Calculated properties

Crystal & Space group & System & Theory & Average volume per atom [A^3/atom] \\
\hline
tantalum arsenide TaAs & No. 216 & - & PBE & 24.5 \\
Hf₃Ru₃BiAsP & No. 174 & pressurized to 2.5 GPa & PBEsol & 16.4 \\
Ta-Ag compound TaAg & No. 65 & - & r2SCAN & 17.5 \\
titanium niobium nitride TiNbN₂ & No. 150 & - & PBEsol & 10.7 \\